r2SCAN predicts that a (001)-oriented surface of tetragonal NbSn2 (I4/mmm) (13.9 Å film) has a work function of 4.0 eV.